Compound  Symmetry  System  Method  Remark  a_iso(⁶⁷Zn) [MHz]  Axial component (A∥ − A_iso)/2 of the ⁶⁷Zn hyperfine tensor [MHz]
monoclinic Ga1 In1 O4 Zn1  #10  complex of lithium on the zinc site and lithium on the zinc site, Ga and Zn ordered in rows, charge -1, spin 1/2, about Cs symmetry, nucleus: Zn with 4 O at 1.96 to 2.03 Å, 4.11 Å from the atom with the most spin, mean of 2 alike  DD-PBE0 on HSE06 geometries  the isotropic part lacks core polarization  -1.10  0.19